DFT results

## low-density amorphous InGaZnO4 (5.53 g/cm³), Zn atom (bonded to 4 O; 2.51 Å from the defect) at interstitial H (charge +1; as a hydroxyl; nearest metals Zn at 2.5 Å, Zn at 2.5 Å, In at 2.8 Å, Zn at 3.4 Å and In at 3.5 Å)
LAK on r2SCAN geometries results
remark: such values missed their lab check; a learned potential made the glass; the sign means little, as η is near 1
⁶⁷Zn quadrupolar coupling constant C_Q: 16.7 MHz